Calculated properties

formula & symmetry & system & theory & remark & result \\
\hline
intermetallic ScPdGa & Pnma, No. 62 & (001) facet, 11.2-Å-thick slab & HSE06 & doubtful: it includes the strain energy of another functional's geometry & surface energy per unit area 1.90 J m⁻² \\
intermetallic Ca$_4$La & R$\bar{3}$m, No. 166 & (11$\bar{2}$0) facet, 5.7-Å-thick slab & PBEsol & - & density of electronic states g(E) within roughly 0.2 eV on either side of the Fermi level 1.517 states/eV per atom \\
Sr2Ni3 & P-3m1 & - & WC & - & density of electronic states g(E) within roughly 0.2 eV on either side of the Fermi level 0.849 states/eV per atom \\
double perovskite Sr$_2$CoNbO$_6$ & Fm$\bar{3}$m, No. 225 & Sn$_{Co}$ center, sublattice concentration 1/4 & r2SCAN & doubtful: two programs disagree under PBEsol & net spin magnetization integrated over the cell 11 Bohr magnetons \\